Computed values

compound & symmetry & system & functional & remark & result \\
\hline
FeCo$_{2}$Zn & Fm$\bar{3}$m, cubic & - & r²SCAN & - & density of states within about 0.2 eV of the Fermi energy 0.852 states/eV per atom; Fermi velocity averaged over the Fermi surface 3.049 10⁵ m/s; spin polarization near the Fermi level -63.06 %; modulus of rigidity (Hill average) 71.30 GPa; isotropic Young's modulus in the Voigt–Reuss–Hill (VRH) scheme 188.9 GPa; C$_{11}$ 208.4 GPa \\
Cr4Al3 & I4/mmm & -1.6% biaxial strain in the (001) plane & r²SCAN & doubtful & density of states within about 0.2 eV of the Fermi energy 0.204 states/eV per atom; spin polarization near the Fermi level 70.76 %; maximum local spin moment 2.498 μB; elastic strain energy 6.012 meV atom⁻¹; mean in-plane stress (negative in compression) -4.618 GPa \\
Mo3Al4 & I4/mmm & - & r²SCAN & - & density of states within about 0.2 eV of the Fermi energy 0.617 states/eV per atom; modulus of rigidity (Hill average) 73.06 GPa; isotropic Young's modulus in the Voigt–Reuss–Hill (VRH) scheme 190.9 GPa; C$_{11}$ 213.1 GPa; C$_{12}$ 163.5 GPa; C$_{13}$ 118.6 GPa \\
Ti$_{3}$IrN & Pm$\bar{3}$m, cubic & - & GGA-PBEsol & - & density of states within about 0.2 eV of the Fermi energy 0.788 states/eV per atom; modulus of rigidity (Hill average) 95.43 GPa; isotropic Young's modulus in the Voigt–Reuss–Hill (VRH) scheme 251.3 GPa; C$_{11}$ 412.3 GPa; C$_{12}$ 136.6 GPa; C$_{44}$ 74.31 GPa \\